First-principles data

At the scalar-relativistic r²SCAN level, an isolated pair of neutral Te and Cs atoms (lowest electronic state found) shows a gap from the lowest to the next electron configuration found with the atoms 1.2 Å apart of 0.79 eV, a gap from the lowest to the next electron configuration found with the atoms 1.3 Å apart of 0.64 eV, a gap from the lowest to the next electron configuration found with the atoms 1.4 Å apart of 0.30 eV, a gap from the lowest to the next electron configuration found with the atoms 1.5 Å apart of 0.06 eV, a gap from the lowest to the next electron configuration found with the atoms 1.6 Å apart of 0.38 eV and a gap from the lowest to the next electron configuration found with the atoms 2.8 Å apart of 0.49 eV. According to scalar-relativistic r²SCAN, the V–Ru pair (neutral atoms, isolated) (energetically most favorable electronic state identified) has a gap from the lowest to the next electron configuration found with the atoms 0.3 Å apart of 0.09 eV, a gap from the lowest to the next electron configuration found with the atoms 0.4 Å apart of 0.50 eV, a gap from the lowest to the next electron configuration found with the atoms 0.5 Å apart of 0.07 eV, a gap from the lowest to the next electron configuration found with the atoms 0.6 Å apart of 0.19 eV, a gap from the lowest to the next electron configuration found with the atoms 0.7 Å apart of 0.69 eV and a gap from the lowest to the next electron configuration found with the atoms 0.8 Å apart of 0.61 eV. According to scalar-relativistic r²SCAN, an isolated pair of neutral Mn and Br atoms (lowest electronic state found) has a gap from the lowest to the next electron configuration found with the atoms 0.25 Å apart of 0.22 eV, a gap from the lowest to the next electron configuration found with the atoms 0.3 Å apart of 0.02 eV, a gap from the lowest to the next electron configuration found with the atoms 0.35 Å apart of 0.55 eV, a gap from the lowest to the next electron configuration found with the atoms 0.4 Å apart of 0.14 eV, a gap from the lowest to the next electron configuration found with the atoms 0.45 Å apart of 0.32 eV and a gap from the lowest to the next electron configuration found with the atoms 0.5 Å apart of 0.33 eV. According to scalar-relativistic r²SCAN, an isolated Re⁰–Re⁰ atom pair (energetically most favorable electronic state identified) has a gap from the lowest to the next electron configuration found with the atoms 1 Å apart of 0.31 eV, a gap from the lowest to the next electron configuration found with the atoms 1.1 Å apart of 0.26 eV, a gap from the lowest to the next electron configuration found with the atoms 1.2 Å apart of 0.15 eV, a gap from the lowest to the next electron configuration found with the atoms 1.3 Å apart of 0.02 eV, a gap from the lowest to the next electron configuration found with the atoms 1.4 Å apart of 0.06 eV and a gap from the lowest to the next electron configuration found with the atoms 1.5 Å apart of 0.10 eV. According to scalar-relativistic r²SCAN, the Ti–Cs pair (neutral atoms, isolated) (energetically most favorable electronic state identified) has a gap from the lowest to the next electron configuration found with the atoms 0.4 Å apart of 0.94 eV, a gap from the lowest to the next electron configuration found with the atoms 0.7 Å apart of 0.48 eV, a gap from the lowest to the next electron configuration found with the atoms 1 Å apart of 0.64 eV, a gap from the lowest to the next electron configuration found with the atoms 1.1 Å apart of 0.59 eV, a gap from the lowest to the next electron configuration found with the atoms 1.2 Å apart of 0.55 eV and a gap from the lowest to the next electron configuration found with the atoms 1.4 Å apart of 0.60 eV. At the scalar-relativistic r²SCAN level, an isolated pair of neutral Kr and Cs atoms (lowest electronic state found) shows a gap from the lowest to the next electron configuration found with the atoms 0.35 Å apart of 0.73 eV, a gap from the lowest to the next electron configuration found with the atoms 0.4 Å apart of 0.61 eV, a gap from the lowest to the next electron configuration found with the atoms 0.5 Å apart of 0.35 eV, a gap from the lowest to the next electron configuration found with the atoms 0.9 Å apart of 0.89 eV, a gap from the lowest to the next electron configuration found with the atoms 1 Å apart of 0.50 eV and a gap from the lowest to the next electron configuration found with the atoms 1.1 Å apart of 0.07 eV. At the scalar-relativistic r²SCAN level, the Cr–Kr pair (neutral atoms, isolated) (energetically most favorable electronic state identified) shows a gap from the lowest to the next electron configuration found with the atoms 0.25 Å apart of 0.03 eV, a gap from the lowest to the next electron configuration found with the atoms 0.3 Å apart of 0.06 eV, a gap from the lowest to the next electron configuration found with the atoms 0.35 Å apart of 0.01 eV, a gap from the lowest to the next electron configuration found with the atoms 0.4 Å apart of 0.45 eV, a gap from the lowest to the next electron configuration found with the atoms 0.45 Å apart of 0.02 eV and a gap from the lowest to the next electron configuration found with the atoms 0.5 Å apart of 0.53 eV. At the scalar-relativistic r²SCAN level, the P–Hg pair (neutral atoms, isolated) (energetically most favorable electronic state identified) shows a gap from the lowest to the next electron configuration found with the atoms 2.2 Å apart of 0.16 eV, a gap from the lowest to the next electron configuration found with the atoms 2.4 Å apart of 0.55 eV and a gap from the lowest to the next electron configuration found with the atoms 2.6 Å apart of 0.88 eV. At the scalar-relativistic r²SCAN level, the Cu–Ag pair (neutral atoms, isolated) (energetically most favorable electronic state identified) shows a gap from the lowest to the next electron configuration found with the atoms 1.1 Å apart of 0.27 eV, a gap from the lowest to the next electron configuration found with the atoms 1.2 Å apart of 0.77 eV and a gap from the lowest to the next electron configuration found with the atoms 1.3 Å apart of 0.82 eV. At the scalar-relativistic r²SCAN level, an isolated pair of neutral Be and Nb atoms (lowest electronic state found) shows a gap from the lowest to the next electron configuration found with the atoms 0.45 Å apart of 0.44 eV, a gap from the lowest to the next electron configuration found with the atoms 1.3 Å apart of 0.45 eV, a gap from the lowest to the next electron configuration found with the atoms 1.4 Å apart of 0.05 eV, a gap from the lowest to the next electron configuration found with the atoms 1.5 Å apart of 0.07 eV, a gap from the lowest to the next electron configuration found with the atoms 1.6 Å apart of 0.06 eV and a gap from the lowest to the next electron configuration found with the atoms 1.8 Å apart of 0.13 eV. At the scalar-relativistic r²SCAN level, the He–Cr pair (neutral atoms, isolated) (energetically most favorable electronic state identified) shows a gap from the lowest to the next electron configuration found with the atoms 0.05 Å apart of 0.01 eV, a gap from the lowest to the next electron configuration found with the atoms 0.07 Å apart of 0.12 eV, a gap from the lowest to the next electron configuration found with the atoms 0.1 Å apart of 0.46 eV, a gap from the lowest to the next electron configuration found with the atoms 0.125 Å apart of 0.77 eV, a gap from the lowest to the next electron configuration found with the atoms 0.15 Å apart of 0.39 eV and a gap from the lowest to the next electron configuration found with the atoms 0.2 Å apart of 0.51 eV. According to scalar-relativistic r²SCAN, the Cr–Cu pair (neutral atoms, isolated) (energetically most favorable electronic state identified) has a gap from the lowest to the next electron configuration found with the atoms 0.9 Å apart of 0.36 eV, a gap from the lowest to the next electron configuration found with the atoms 1 Å apart of 0.27 eV, a gap from the lowest to the next electron configuration found with the atoms 1.1 Å apart of 0.39 eV, a gap from the lowest to the next electron configuration found with the atoms 1.2 Å apart of 0.34 eV, a gap from the lowest to the next electron configuration found with the atoms 1.3 Å apart of 0.62 eV and a gap from the lowest to the next electron configuration found with the atoms 1.4 Å apart of 0.84 eV. At the scalar-relativistic r²SCAN level, the Ba–Bi pair (neutral atoms, isolated) (energetically most favorable electronic state identified) shows a gap from the lowest to the next electron configuration found with the atoms 0.4 Å apart of 0.02 eV, a gap from the lowest to the next electron configuration found with the atoms 0.45 Å apart of 0.21 eV, a gap from the lowest to the next electron configuration found with the atoms 0.5 Å apart of 0.10 eV, a gap from the lowest to the next electron configuration found with the atoms 0.8 Å apart of 0.31 eV, a gap from the lowest to the next electron configuration found with the atoms 0.9 Å apart of 0.25 eV and a gap from the lowest to the next electron configuration found with the atoms 1 Å apart of 0.83 eV. At the scalar-relativistic r²SCAN level, the Nb–In pair (neutral atoms, isolated) (energetically most favorable electronic state identified) shows a gap from the lowest to the next electron configuration found with the atoms 0.4 Å apart of 0.01 eV, a gap from the lowest to the next electron configuration found with the atoms 0.45 Å apart of 0.26 eV, a gap from the lowest to the next electron configuration found with the atoms 0.6 Å apart of 0.38 eV, a gap from the lowest to the next electron configuration found with the atoms 0.7 Å apart of 0.11 eV, a gap from the lowest to the next electron configuration found with the atoms 0.8 Å apart of 0.01 eV and a gap from the lowest to the next electron configuration found with the atoms 0.9 Å apart of 0.01 eV. At the scalar-relativistic r²SCAN level, an isolated pair of neutral Ar and Hf atoms (lowest electronic state found) shows a gap from the lowest to the next electron configuration found with the atoms 1.3 Å apart of 0.61 eV, a gap from the lowest to the next electron configuration found with the atoms 1.4 Å apart of 0.36 eV, a gap from the lowest to the next electron configuration found with the atoms 1.5 Å apart of 0.16 eV, a gap from the lowest to the next electron configuration found with the atoms 1.8 Å apart of 0.04 eV, a gap from the lowest to the next electron configuration found with the atoms 2 Å apart of 0.04 eV and a gap from the lowest to the next electron configuration found with the atoms 2.2 Å apart of 0.04 eV. At the scalar-relativistic r²SCAN level, the Sb–La pair (neutral atoms, isolated) (energetically most favorable electronic state identified) shows a gap from the lowest to the next electron configuration found with the atoms 1.8 Å apart of 0.05 eV, a gap from the lowest to the next electron configuration found with the atoms 2 Å apart of 0.45 eV, a gap from the lowest to the next electron configuration found with the atoms 2.2 Å apart of 0.23 eV, a gap from the lowest to the next electron configuration found with the atoms 2.4 Å apart of 0.49 eV and a gap from the lowest to the next electron configuration found with the atoms 2.6 Å apart of 0.59 eV.